* ScCu4Al6Si2 (Immm): r²SCAN calculated band gap 0.00 eV
* La2NH (R-3m): r²SCAN magnetization M 0.00 Bohr magnetons per atom
* SnSe grown at 700 °C (anion share 1) with Ag at a doping level of 10^20 cm⁻³: r2SCAN log10 of the hole concentration in cm⁻³ 20.44, common logarithm of the compensating charge per cubic centimetre 16.57, chemical potential excess over saturation -0.0394 eV
* YGeCl5 (P2_1/m): r2SCAN+D4 magnetization M 0.00 Bohr magnetons per atom